First-principles data

r2SCAN meta-GGA gives SrRu4Sb12 in Im-3 a lattice vibrational free energy at 50 K of 25 meV/atom, a lattice vibrational free energy at 100 K of 20 meV/atom, a lattice vibrational free energy at 200 K of -2 meV/atom, a lattice vibrational free energy at 298 K of -36 meV/atom, a lattice vibrational free energy at 600 K of -184 meV/atom and a lattice vibrational free energy at 1000 K of -439 meV/atom.